First-principles data

We ran DFT-r2SCAN on orthorhombic In2TlIO8 in Cmmm, no. 65 and found that its n(In 5p) per atom summed over filled states is 0.7, its occupied In 5p band center relative to the valence band maximum is -3.57 eV, its n(I 5p) per atom summed over filled states is 1.4, its occupied I 5p band center relative to the valence band maximum is -6.39 eV, its n(O 2p) per atom summed over filled states is 4.9 and its occupied O 2p band center relative to the valence band maximum is -2.29 eV.
When triclinic RhAgF6 in P-1, no. 2 is calculated with DFT-r2SCAN, the electron effective mass is 2.30 m₀.
We ran r2SCAN+rVV10 on monoclinic In2AgPo3At in Cm, no. 8 and found that its energy above hull (E_hull) is 38 meV/atom, its calculated density is 7.20 g cm⁻³, its energy of formation including the spin-orbit interaction is -0.151 eV atom⁻¹ and its electronic density of states N(E_F) with SO coupling is 0.005 per eV per atom.
We ran DFT-r2SCAN on tetragonal Zn3Hf2Sc in P4/mmm, no. 123 and found that its mean atoms-in-molecules (AIM) charge on Sc is 1.43 e, its mean atoms-in-molecules (AIM) charge on Hf is 1.06 e and its mean atoms-in-molecules (AIM) charge on Zn is -1.18 e.
We ran r2SCAN+U shifted to the HSE06 gap on Na3Y2MoO6 in C2/m and found that its threshold energy for direct absorption of 1 per micrometer is 4.05 eV, its calculated blueshift of the absorption onset from the bandgap is 0.78 eV, its threshold energy for direct absorption of 10 per micrometer is 5.25 eV, its α_dir(589 nm) is 0.00 per μm and its photovoltaic efficiency limit of a 0.5 μm film from direct optical transitions is 0.7 %.
We ran DFT-r2SCAN on tetragonal ZnRhLaSi2 in I-4m2, no. 119 and found that its main component V_zz of the EFG tensor at La is 1.06 ×10²¹ V/m², its quadrupole asymmetry parameter for lanthanum is 0.00, its magnitude of e²qQ/h at the La site is 5.29 MHz, its highest nuclear quadrupole resonance frequency of lanthanum is 1.13 MHz, its main component V_zz of the EFG tensor at Rh is -2.69 ×10²¹ V/m² and its quadrupole asymmetry parameter for rhodium is 0.00.
When orthorhombic Bi4In2Sr3 in Pnnm, no. 58 is calculated with r2SCAN+rVV10, the n(In 5s) per atom summed over filled states is 1.2, the centre of gravity of the occupied In 5s states with respect to the Fermi energy is -5.70 eV, the n(In 5p) per atom summed over filled states is 1.9, the n(Bi 6s) per atom summed over filled states is 1.7, the centre of gravity of the occupied Bi 6s states with respect to the Fermi energy is -10.74 eV and the n(Bi 6p) per atom summed over filled states is 4.2.
We ran r2SCAN+U+rVV10 on rhombohedral InMnCs2Cl6 in R-3m, no. 166 and found that its n(Cs 5p) per atom summed over filled states is 6.0, its occupied Cs 5p band center relative to the valence band maximum is -8.49 eV, its n(Mn 3d) per atom summed over filled states is 5.2, its occupied Mn 3d band center relative to the valence band maximum is -4.48 eV, its n(In 5s) per atom summed over filled states is 1.4 and its occupied In 5s band center relative to the valence band maximum is -4.08 eV.